Relaxed structures from a DFT study of interstitial Ga at the 30° Shockley partial in Si (Fd-3m)

They can include metastable forms and reference structures, such as a clean host or a free molecule. Learned potentials proposed many of the starting structures, and made any amorphous part.

The defect in the perfect supercell (GaSi576, charge +1), relaxed in r2SCAN:
577
Lattice="20.0042 -18.8602 0 20.0042 18.8602 0 0 0 15.3993" pbc="T T T"
Si 20.007 -16.5 0.002
Si 22.229 -15.716 0.001
Si 15.559 -13.356 0.001
Si 22.226 -13.359 0.001
Si 17.782 -12.572 0.001
Si 24.449 -12.575 0.001
Si 11.113 -10.214 0
Si 17.78 -10.215 0.001
Si 24.446 -10.217 0.001
Si 13.336 -9.429 0
Si 20.003 -9.43 0.001
Si 26.669 -9.433 0.002
Si 13.336 -7.072 0
Si 20.002 -7.074 0
Si 26.663 -7.075 0.003
Si 8.893 -6.286 0
Si 15.558 -6.287 0
Si 22.223 -6.287 0.001
Si 28.884 -6.288 0.009
Si 8.893 -3.93 0.001
Si 15.558 -3.931 0
Si 22.221 -3.93 0
Si 28.86 -3.931 0.013
Si 35.58 -3.932 0.023
Si 4.456 -3.142 0.004
Si 11.115 -3.145 0.001
Si 17.779 -3.145 -0.001
Si 24.441 -3.142 0.002
Si 4.449 -0.785 0.002
Si 11.114 -0.788 0.001
Si 17.781 -0.789 0
Si 24.444 -0.785 0.001
Si 31.108 -0.752 0.013
Si 37.791 -0.781 0.004
Si 0.006 0.004 0.002
Si 6.671 0 0.001
Si 13.336 -0.004 0.001
Si 20.002 -0.001 0
Si 26.665 0.004 0.002
Si 33.337 0.011 0.01
Si 6.669 2.356 0.001
Si 13.337 2.352 0.002
Si 20.004 2.356 0.001
Si 26.669 2.361 0.001
Si 33.339 2.367 0.003
Si 8.892 3.14 0.001
Si 15.561 3.132 0.003
Si 22.225 3.143 0
Si 35.564 3.148 0.002
Si 28.89 3.15 0.002
Si 8.889 5.497 0.001
Si 15.564 5.487 0.007
Si 22.227 5.5 0.001
Si 28.893 5.507 0.001
Si 11.113 6.279 0.002
Si 17.784 6.28 0.002
Si 24.449 6.288 0
Si 31.116 6.29 0.001
Si 11.111 8.637 0.004
Si 17.787 8.637 0.005
Si 24.451 8.645 0.001
Si 13.335 9.415 0.005
Si 20.008 9.428 0.001
Si 26.673 9.432 0
Si 13.344 11.772 0.023
Si 20.013 11.785 0.005
Si 26.674 11.789 0
Si 15.563 12.57 0.006
Si 22.235 12.574 0.002
Si 22.242 14.931 0.007
Si 17.795 15.723 0.005
Si 31.057 -3.101 0.09
Si 18.894 -15.715 1.926
Si 18.892 -13.358 1.926
Si 25.56 -13.361 1.926
Si 14.447 -12.571 1.926
Si 21.115 -12.573 1.926
Si 14.447 -10.214 1.925
Si 21.113 -10.217 1.926
Si 27.78 -10.219 1.926
Si 10.002 -9.428 1.925
Si 16.67 -9.43 1.925
Si 23.335 -9.431 1.926
Si 10.003 -7.072 1.925
Si 16.669 -7.073 1.925
Si 23.332 -7.074 1.926
Si 30.001 -7.077 1.928
Si 12.226 -6.287 1.925
Si 18.891 -6.288 1.925
Si 25.553 -6.287 1.928
Si 32.222 -6.288 1.932
Si 5.564 -3.929 1.928
Si 12.226 -3.93 1.925
Si 18.889 -3.931 1.924
Si 25.544 -3.93 1.93
Si 32.232 -3.931 1.946
Si 7.785 -3.143 1.927
Si 14.448 -3.145 1.925
Si 21.109 -3.144 1.924
Si 27.761 -3.139 1.936
Si 34.45 -3.136 1.932
Si 1.116 -0.785 1.927
Si 7.782 -0.787 1.926
Si 14.448 -0.789 1.925
Si 21.112 -0.787 1.925
Si 27.776 -0.781 1.927
Si 34.454 -0.78 1.928
Si 3.338 0.001 1.926
Si 10.004 -0.002 1.926
Si 16.671 -0.006 1.926
Si 23.333 0.002 1.925
Si 29.994 0.019 1.936
Si 36.677 0.004 1.927
Si 3.336 2.358 1.926
Si 10.003 2.355 1.926
Si 16.673 2.35 1.927
Si 23.336 2.359 1.925
Si 30.001 2.373 1.93
Si 36.676 2.361 1.926
Si 5.558 3.143 1.926
Si 12.226 3.139 1.926
Si 18.893 3.14 1.926
Si 25.557 3.147 1.925
Si 32.226 3.15 1.928
Si 12.225 5.496 1.927
Si 18.895 5.497 1.927
Si 25.56 5.503 1.925
Si 32.228 5.507 1.926
Si 7.779 6.284 1.926
Si 14.449 6.278 1.927
Si 21.117 6.285 1.926
Si 27.781 6.292 1.924
Si 14.451 8.636 1.929
Si 21.119 8.643 1.926
Si 27.783 8.648 1.925
Si 9.999 9.426 1.927
Si 16.672 9.426 1.926
Si 23.34 9.43 1.926
Si 16.676 11.783 1.93
Si 23.343 11.787 1.927
Si 18.898 12.573 1.926
Si 25.565 12.574 1.926
Si 18.902 14.93 1.929
Si 21.124 15.719 1.927
Si 22.215 -3.93 3.85
Si 31.108 -3.137 3.85
Si 20.006 -16.501 3.85
Si 22.229 -15.716 3.85
Si 15.558 -13.356 3.85
Si 22.226 -13.359 3.85
Si 17.781 -12.572 3.85
Si 24.449 -12.575 3.85
Si 11.113 -10.212 3.85
Si 17.78 -10.215 3.85
Si 24.447 -10.217 3.85
Si 13.336 -9.429 3.85
Si 20.003 -9.431 3.85
Si 26.669 -9.432 3.85
Si 13.336 -7.072 3.85
Si 20 -7.074 3.85
Si 26.666 -7.075 3.85
Si 8.893 -6.286 3.85
Si 15.559 -6.287 3.85
Si 22.221 -6.287 3.85
Si 28.888 -6.288 3.85
Si 8.896 -3.93 3.85
Si 15.558 -3.931 3.85
Si 28.886 -3.931 3.85
Si 35.568 -3.93 3.85
Si 4.452 -3.142 3.85
Si 11.117 -3.145 3.85
Si 17.78 -3.147 3.85
Si 24.432 -3.141 3.85
Si 4.449 -0.785 3.85
Si 11.115 -0.788 3.85
Si 17.782 -0.791 3.85
Si 24.442 -0.784 3.85
Si 31.116 -0.778 3.85
Si 37.789 -0.784 3.85
Si 0.003 0.002 3.85
Si 6.671 0 3.85
Si 13.337 -0.003 3.85
Si 20.002 -0.002 3.85
Si 26.664 0.005 3.85
Si 33.338 0.007 3.85
Si 6.669 2.357 3.85
Si 13.337 2.354 3.85
Si 20.005 2.355 3.85
Si 26.668 2.363 3.85
Si 33.34 2.364 3.85
Si 8.892 3.141 3.85
Si 15.56 3.137 3.85
Si 22.226 3.143 3.85
Si 35.563 3.147 3.85
Si 28.887 3.158 3.85
Si 8.89 5.498 3.85
Si 15.562 5.494 3.85
Si 22.228 5.5 3.85
Si 28.891 5.512 3.85
Si 11.113 6.282 3.85
Si 17.783 6.283 3.85
Si 24.449 6.288 3.85
Si 31.116 6.292 3.85
Si 11.113 8.64 3.85
Si 17.785 8.641 3.85
Si 24.451 8.645 3.85
Si 13.335 9.425 3.85
Si 20.007 9.429 3.85
Si 26.673 9.432 3.85
Si 13.339 11.783 3.85
Si 20.009 11.786 3.85
Si 26.675 11.788 3.85
Si 15.559 12.573 3.85
Si 22.231 12.574 3.85
Si 22.234 14.931 3.85
Si 17.786 15.719 3.85
Si 18.894 -15.715 5.775
Si 18.892 -13.358 5.775
Si 25.56 -13.361 5.775
Si 14.447 -12.571 5.775
Si 21.115 -12.573 5.775
Si 14.447 -10.214 5.775
Si 21.113 -10.217 5.775
Si 27.78 -10.219 5.774
Si 10.002 -9.428 5.775
Si 16.67 -9.43 5.775
Si 23.336 -9.431 5.775
Si 10.003 -7.072 5.775
Si 16.669 -7.073 5.775
Si 23.332 -7.074 5.774
Si 30.001 -7.077 5.772
Si 12.226 -6.287 5.775
Si 18.891 -6.288 5.776
Si 25.553 -6.287 5.773
Si 32.222 -6.288 5.768
Si 5.564 -3.929 5.773
Si 12.226 -3.93 5.775
Si 18.889 -3.931 5.776
Si 25.544 -3.93 5.77
Si 32.232 -3.932 5.754
Si 7.785 -3.143 5.774
Si 14.448 -3.146 5.775
Si 21.109 -3.144 5.776
Si 27.761 -3.139 5.764
Si 34.45 -3.136 5.769
Si 1.116 -0.784 5.774
Si 7.782 -0.787 5.775
Si 14.448 -0.789 5.775
Si 21.112 -0.787 5.775
Si 27.776 -0.781 5.774
Si 34.454 -0.78 5.772
Si 3.338 0.001 5.775
Si 10.004 -0.002 5.775
Si 16.671 -0.006 5.774
Si 23.333 0.002 5.775
Si 29.994 0.019 5.764
Si 36.677 0.004 5.774
Si 3.336 2.358 5.775
Si 10.003 2.355 5.775
Si 16.672 2.35 5.773
Si 23.336 2.359 5.776
Si 30.001 2.374 5.771
Si 36.676 2.361 5.775
Si 5.558 3.143 5.775
Si 12.226 3.139 5.775
Si 18.893 3.14 5.775
Si 25.557 3.146 5.776
Si 32.226 3.151 5.773
Si 12.225 5.496 5.774
Si 18.895 5.497 5.774
Si 25.56 5.503 5.775
Si 32.228 5.507 5.775
Si 7.779 6.284 5.775
Si 14.448 6.278 5.774
Si 21.117 6.285 5.775
Si 27.781 6.292 5.776
Si 14.451 8.636 5.771
Si 21.119 8.642 5.774
Si 27.783 8.648 5.776
Si 9.999 9.426 5.774
Si 16.672 9.426 5.774
Si 23.341 9.43 5.775
Si 16.676 11.783 5.771
Si 23.343 11.787 5.774
Si 18.898 12.573 5.774
Si 25.565 12.574 5.775
Si 18.902 14.93 5.771
Si 21.124 15.719 5.774
Si 31.056 -3.1 7.609
Si 20.007 -16.5 7.699
Si 22.229 -15.716 7.7
Si 15.559 -13.356 7.7
Si 22.226 -13.359 7.7
Si 17.782 -12.572 7.7
Si 24.449 -12.575 7.7
Si 11.113 -10.214 7.7
Si 17.781 -10.215 7.7
Si 24.446 -10.217 7.7
Si 13.336 -9.429 7.7
Si 20.003 -9.43 7.7
Si 26.669 -9.433 7.699
Si 13.336 -7.072 7.7
Si 20.002 -7.074 7.7
Si 26.662 -7.075 7.698
Si 8.893 -6.286 7.7
Si 15.558 -6.287 7.7
Si 22.223 -6.287 7.7
Si 28.884 -6.288 7.691
Si 8.893 -3.93 7.7
Si 15.558 -3.931 7.7
Si 22.22 -3.93 7.7
Si 28.86 -3.931 7.688
Si 35.58 -3.932 7.678
Si 4.457 -3.142 7.697
Si 11.115 -3.145 7.7
Si 17.779 -3.146 7.701
Si 24.441 -3.142 7.699
Si 4.449 -0.785 7.699
Si 11.114 -0.788 7.7
Si 17.781 -0.789 7.7
Si 24.444 -0.785 7.7
Si 31.107 -0.752 7.687
Si 37.792 -0.781 7.697
Si 0.006 0.004 7.699
Si 6.671 0 7.699
Si 13.336 -0.004 7.7
Si 20.002 -0.001 7.7
Si 26.665 0.004 7.699
Si 33.337 0.011 7.691
Si 6.669 2.356 7.699
Si 13.337 2.352 7.699
Si 20.004 2.356 7.7
Si 26.669 2.361 7.7
Si 33.339 2.368 7.698
Si 8.892 3.14 7.699
Si 15.561 3.132 7.697
Si 22.225 3.143 7.7
Si 35.564 3.148 7.699
Si 28.89 3.15 7.699
Si 8.889 5.497 7.699
Si 15.564 5.487 7.693
Si 22.227 5.5 7.7
Si 28.893 5.507 7.7
Si 11.113 6.279 7.699
Si 17.784 6.28 7.699
Si 24.449 6.288 7.7
Si 31.117 6.29 7.7
Si 11.111 8.637 7.697
Si 17.787 8.637 7.696
Si 24.451 8.645 7.7
Si 13.335 9.415 7.696
Si 20.008 9.427 7.699
Si 26.673 9.432 7.701
Si 13.344 11.772 7.678
Si 20.013 11.785 7.696
Si 26.674 11.789 7.7
Si 15.563 12.57 7.695
Si 22.235 12.574 7.699
Si 22.242 14.931 7.693
Si 17.795 15.723 7.696
Si 32.17 -3.887 9.526
Si 18.898 -15.712 9.624
Si 18.894 -13.355 9.625
Si 25.559 -13.361 9.624
Si 14.447 -12.571 9.625
Si 21.117 -12.572 9.625
Si 14.447 -10.214 9.625
Si 21.114 -10.215 9.625
Si 27.777 -10.222 9.624
Si 10.002 -9.429 9.625
Si 16.67 -9.43 9.625
Si 23.337 -9.43 9.625
Si 10.003 -7.072 9.625
Si 16.669 -7.073 9.625
Si 23.334 -7.074 9.625
Si 29.98 -7.087 9.62
Si 12.225 -6.287 9.625
Si 18.891 -6.288 9.625
Si 25.556 -6.287 9.624
Si 32.205 -6.32 9.586
Si 5.561 -3.929 9.624
Si 12.225 -3.93 9.625
Si 18.89 -3.931 9.625
Si 25.55 -3.93 9.623
Si 7.783 -3.144 9.625
Si 14.447 -3.145 9.625
Si 21.112 -3.144 9.625
Si 27.769 -3.137 9.62
Si 34.475 -3.109 9.586
Si 1.118 -0.782 9.623
Si 7.78 -0.787 9.625
Si 14.447 -0.788 9.625
Si 21.113 -0.787 9.625
Si 27.776 -0.781 9.624
Si 34.456 -0.756 9.62
Si 3.34 0.002 9.624
Si 10.003 -0.003 9.624
Si 16.67 -0.004 9.625
Si 23.334 0.001 9.625
Si 29.995 0.011 9.62
Si 36.685 0.01 9.622
Si 3.336 2.359 9.624
Si 10.002 2.353 9.624
Si 16.671 2.352 9.624
Si 23.337 2.358 9.625
Si 30.003 2.368 9.624
Si 36.678 2.367 9.625
Si 5.559 3.142 9.624
Si 12.225 3.136 9.624
Si 18.893 3.14 9.625
Si 25.558 3.146 9.625
Si 32.227 3.148 9.624
Si 12.224 5.492 9.623
Si 18.895 5.497 9.624
Si 25.56 5.503 9.625
Si 32.228 5.505 9.625
Si 7.777 6.281 9.624
Si 14.452 6.262 9.618
Si 21.116 6.285 9.625
Si 27.782 6.29 9.625
Si 14.46 8.614 9.605
Si 21.119 8.642 9.624
Si 27.784 8.647 9.625
Si 9.997 9.416 9.621
Si 16.676 9.416 9.623
Si 23.34 9.43 9.625
Si 16.69 11.773 9.606
Si 23.343 11.787 9.624
Si 18.908 12.572 9.623
Si 25.564 12.574 9.625
Si 18.925 14.929 9.605
Si 21.14 15.72 9.618
Si 15.559 -13.356 11.55
Si 22.229 -13.355 11.55
Si 17.782 -12.572 11.55
Si 24.451 -12.572 11.55
Si 11.113 -10.214 11.55
Si 17.781 -10.215 11.55
Si 24.447 -10.216 11.55
Si 13.336 -9.429 11.55
Si 20.003 -9.43 11.55
Si 13.336 -7.072 11.55
Si 20.002 -7.073 11.55
Si 8.892 -6.286 11.55
Si 15.558 -6.287 11.55
Si 22.224 -6.287 11.55
Ga 33.345 -4.718 11.549
Si 8.893 -3.93 11.55
Si 15.558 -3.931 11.55
Si 22.222 -3.93 11.55
Si 28.864 -3.931 11.55
Si 11.114 -3.145 11.55
Si 17.78 -3.145 11.55
Si 24.443 -3.142 11.55
Si 31.07 -3.109 11.55
Si 4.447 -0.787 11.55
Si 11.114 -0.788 11.55
Si 17.781 -0.789 11.55
Si 24.445 -0.785 11.55
Si 31.109 -0.756 11.55
Si 0.019 0.016 11.55
Si 6.669 -0.003 11.55
Si 13.336 -0.003 11.55
Si 20.002 -0.002 11.55
Si 6.666 2.353 11.55
Si 13.336 2.353 11.55
Si 20.004 2.355 11.55
Si 8.888 3.133 11.55
Si 15.56 3.136 11.55
Si 8.882 5.488 11.55
Si 15.562 5.492 11.55
Si 22.227 5.5 11.55
Si 28.894 5.505 11.55
Si 11.105 6.263 11.55
Si 17.784 6.28 11.55
Si 24.449 6.288 11.55
Si 11.09 8.615 11.55
Si 17.787 8.637 11.55
Si 24.451 8.645 11.55
Si 20.008 9.427 11.55
Si 26.673 9.432 11.55
Si 20.013 11.784 11.55
Si 26.674 11.788 11.55
Si 22.234 12.573 11.55
Si 17.899 15.759 11.55
Si 20.013 -16.49 11.55
Si 22.235 -15.71 11.55
Si 26.67 -9.432 11.55
Si 26.663 -7.075 11.55
Si 28.886 -6.289 11.55
Si 35.684 -3.887 11.55
Si 4.452 -3.143 11.55
Si 37.805 -0.754 11.55
Si 26.666 0.004 11.55
Si 33.339 0.01 11.55
Si 26.669 2.361 11.55
Si 33.34 2.367 11.55
Si 22.226 3.143 11.55
Si 28.891 3.149 11.55
Si 35.565 3.147 11.55
Si 31.117 6.289 11.55
Si 13.336 9.305 11.55
Si 13.336 11.66 11.55
Si 15.607 12.54 11.55
Si 22.235 14.93 11.55
Si 18.898 -15.712 13.476
Si 18.894 -13.355 13.475
Si 25.559 -13.362 13.475
Si 14.447 -12.571 13.475
Si 21.117 -12.572 13.475
Si 14.447 -10.214 13.475
Si 21.114 -10.215 13.475
Si 27.777 -10.223 13.475
Si 10.002 -9.429 13.475
Si 16.67 -9.43 13.475
Si 23.337 -9.43 13.475
Si 10.003 -7.072 13.475
Si 16.669 -7.073 13.475
Si 23.334 -7.073 13.475
Si 29.98 -7.087 13.48
Si 12.225 -6.287 13.475
Si 18.891 -6.288 13.475
Si 25.556 -6.287 13.476
Si 32.205 -6.32 13.514
Si 5.561 -3.929 13.475
Si 12.225 -3.93 13.475
Si 18.89 -3.931 13.474
Si 25.55 -3.93 13.476
Si 7.783 -3.144 13.475
Si 14.447 -3.145 13.474
Si 21.112 -3.144 13.475
Si 27.769 -3.137 13.48
Si 34.475 -3.109 13.514
Si 1.118 -0.782 13.477
Si 7.78 -0.787 13.475
Si 14.447 -0.788 13.475
Si 21.113 -0.787 13.475
Si 27.776 -0.781 13.476
Si 34.456 -0.756 13.48
Si 3.34 0.002 13.476
Si 10.003 -0.003 13.475
Si 16.67 -0.004 13.475
Si 23.334 0.001 13.475
Si 29.995 0.011 13.48
Si 36.685 0.01 13.478
Si 3.336 2.359 13.476
Si 10.002 2.353 13.475
Si 16.671 2.352 13.475
Si 23.337 2.358 13.475
Si 30.003 2.368 13.476
Si 36.678 2.367 13.475
Si 5.558 3.142 13.475
Si 12.225 3.136 13.476
Si 18.893 3.14 13.475
Si 25.558 3.146 13.475
Si 32.227 3.148 13.476
Si 12.224 5.492 13.477
Si 18.895 5.497 13.475
Si 25.56 5.503 13.475
Si 32.228 5.505 13.475
Si 7.777 6.28 13.476
Si 14.452 6.262 13.482
Si 21.116 6.285 13.475
Si 27.782 6.29 13.475
Si 14.46 8.614 13.495
Si 21.119 8.642 13.475
Si 27.784 8.647 13.475
Si 9.997 9.416 13.478
Si 16.676 9.416 13.477
Si 23.34 9.43 13.475
Si 16.69 11.773 13.494
Si 23.343 11.787 13.475
Si 18.908 12.572 13.477
Si 25.564 12.574 13.475
Si 18.925 14.929 13.495
Si 21.14 15.72 13.482
Si 32.171 -3.888 13.572
